According to DFT (r2SCAN), an In atom (bonded to 6 O; 3.88 Å from the defect) at interstitial H (charge -1; as H on metal; nearest metals Ga at 1.5 Å, Ga at 2.5 Å, In at 2.6 Å, In at 3.0 Å and In at 3.1 Å) in amorphous indium gallium zinc oxide with an atomic ratio of In:Ga:Zn = 2:2:1 (remark: not checked against measurements; a learned potential made the glass; usually not the lowest form at this charge; includes a lasting rearrangement of the glass; without the cell's charged background, about 0.2 eV higher per unit of positive charge; with the core hole its sign may differ) has an initial-state In 1s binding-energy shift (relative to its element's mean in the defect-free film) of -0.42 eV and an initial-state In 1s binding-energy shift (relative to the same atom without the defect) of -0.01 eV. At the DFT (r2SCAN) level, an In atom (bonded to 5 O and 1 H; to 6 O without the defect; 1.96 Å from the defect) at an O vacancy holding two H (charge +2; as one H on metal and a hydroxyl; the missing O was bonded to 4 In; nearest metals In at 2.0 Å, In at 2.1 Å, In at 2.7 Å, In at 2.8 Å and In at 3.8 Å) in amorphous In2O3 (remark: not checked against measurements; a learned potential made the glass; without the cell's charged background, about 0.2 eV higher per unit of positive charge; with the core hole its sign may differ) shows an initial-state In 1s binding-energy shift (relative to its element's mean in the defect-free film) of 0.74 eV and an initial-state In 1s binding-energy shift (relative to the same atom without the defect) of 0.47 eV. At the DFT (r2SCAN) level, an In atom (bonded to 6 O; 3.52 Å from the defect) at an O vacancy (charge 0; the missing O was bonded to 1 In and 2 Ga; nearest metals Ga at 1.7 Å, In at 2.0 Å, Ga at 2.1 Å, Ga at 3.0 Å and Zn at 3.3 Å) in amorphous InGaZnO4 (cooled at 270 K/ps) (remark: not checked against measurements; a learned potential made the glass; with the core hole its sign may differ) shows an initial-state In 1s binding-energy shift (relative to its element's mean in the defect-free film) of -0.53 eV and an initial-state In 1s binding-energy shift (relative to the same atom without the defect) of -0.06 eV. According to DFT (r2SCAN), an In atom (bonded to 6 O; 3.48 Å from the defect) at an O vacancy (charge +2; the missing O was bonded to 3 In and 1 Zn; nearest metals Zn at 2.1 Å, In at 2.2 Å, In at 2.8 Å, In at 2.9 Å and Ga at 3.1 Å) in amorphous indium gallium zinc oxide with an atomic ratio of In:Ga:Zn = 2:1:1 (remark: not checked against measurements; a learned potential made the glass; includes a lasting rearrangement of the glass; without the cell's charged background, about 0.2 eV higher per unit of positive charge; with the core hole its sign may differ) has an initial-state In 1s binding-energy shift (relative to its element's mean in the defect-free film) of -0.04 eV and an initial-state In 1s binding-energy shift (relative to the same atom without the defect) of 0.14 eV. At the DFT (r2SCAN) level, an In atom (bonded to 5 O; 3.65 Å from the defect) at an O vacancy holding one H (charge -1; as H on metal; the missing O was bonded to 1 In, 1 Ga and 2 Zn; nearest metals Ga at 1.5 Å, In at 1.9 Å, Zn at 2.2 Å, In at 3.0 Å and In at 3.6 Å) in amorphous In-Ga-Zn oxide (In:Ga:Zn = 2:1:2) (remark: not checked against measurements; a learned potential made the glass; metals trap two of the electrons, and in HSE06 such forms are almost never as stable as charge +1; without the cell's charged background, about 0.2 eV higher per unit of positive charge; with the core hole its sign may differ) shows an initial-state In 1s binding-energy shift (relative to its element's mean in the defect-free film) of 0.27 eV and an initial-state In 1s binding-energy shift (relative to the same atom without the defect) of 0.07 eV. At the DFT (r2SCAN) level, an In atom (bonded to 5 O; 3.51 Å from the defect) at interstitial H (charge -1; as H on metal; nearest metals In at 1.7 Å, Zn at 2.4 Å, Zn at 2.4 Å, Zn at 2.5 Å and In at 2.8 Å) in amorphous indium gallium zinc oxide with an atomic ratio of In:Ga:Zn = 3:1:2 (remark: not checked against measurements; a learned potential made the glass; usually not the lowest form at this charge; without the cell's charged background, about 0.2 eV higher per unit of positive charge; with the core hole its sign may differ) shows an initial-state In 1s binding-energy shift (relative to its element's mean in the defect-free film) of 0.18 eV and an initial-state In 1s binding-energy shift (relative to the same atom without the defect) of -0.07 eV. At the DFT (r2SCAN) level, an In atom (with a share of the trapped electrons; neighbours O at 2.16, 2.17, 2.31 and 2.36 Å; nearest metal In at 3.04 Å; 2.89 Å from the defect) at interstitial H (charge -1; as a hydroxyl; nearest metals In at 2.3 Å, Zn at 2.3 Å, In at 2.4 Å, In at 2.5 Å and In at 2.9 Å) in amorphous In-Zn oxide (In:Zn = 2:1) (remark: not checked against measurements; a learned potential made the glass; it may ionize in a larger cell; metals trap two of the electrons, and in HSE06 such forms are almost never as stable as charge +1; includes a lasting rearrangement of the glass; without the cell's charged background, about 0.2 eV higher per unit of positive charge; with the core hole its sign may differ) shows an initial-state In 1s binding-energy shift (relative to its element's mean in the defect-free film) of 0.18 eV and an initial-state In 1s binding-energy shift (relative to the same atom without the defect) of 0.23 eV. At the DFT (r2SCAN) level, an In atom (neighbours O at 2.03, 2.16, 2.28, 2.34 and 2.38 Å; H at 1.87 Å; nearest metal In at 3.17 Å; 1.87 Å from the defect) at interstitial H (charge -1; as H on metal; nearest metals In at 1.9 Å, In at 1.9 Å, Ga at 2.8 Å, Ga at 2.9 Å and In at 3.2 Å) in amorphous indium gallium zinc oxide with an atomic ratio of In:Ga:Zn = 4:2:3 (remark: not checked against measurements; a learned potential made the glass; usually not the lowest form at this charge; without the cell's charged background, about 0.2 eV higher per unit of positive charge; with the core hole its sign may differ) shows an initial-state In 1s binding-energy shift (relative to its element's mean in the defect-free film) of 0.28 eV and an initial-state In 1s binding-energy shift (relative to the same atom without the defect) of 0.00 eV.